Calculated properties

r2SCAN+rVV10 gives intermetallic La2Pt2Pb (P4/mbm) an incompressibility of 93 GPa. r2SCAN+U predicts that MnO (Cmc21) has a calculated minimum direct energy gap of 1.07 eV. DFT-r2SCAN gives NpAsSe (P21/m) a density ρ of 9.15 g cm⁻³, an energy above the lowest-energy combination of other phases of -100 meV atom⁻¹, an atomisation energy per atom of 4.76 eV atom⁻¹ and a D(E_F) of 0.06 per eV per atom. DFT-HSE06 gives Cu4SiAs2P6 (C2/c) a calculated band gap of 1.69 eV. r2SCAN+rVV10 predicts that rubidium rhenium chloride (Rb2ReCl6) (Fm-3m) has a maximum local magnetic moment of 1.82 μB, a spontaneous magnetization of 0.00 T and an energy gain of the FM state over the most stable alternative spin configuration of -13 meV per magnetic atom. DFT-PBE predicts that Ta5WC4 (R3m) has a formation energy from the elements of -0.53 eV atom⁻¹. DFT-HSE06 predicts that caustic soda (Imm2) has a calculated band gap of 5.74 eV. DFT-r2SCAN predicts that Si2OF6 (R-3) has a net spin moment of 0.00 μB per atom.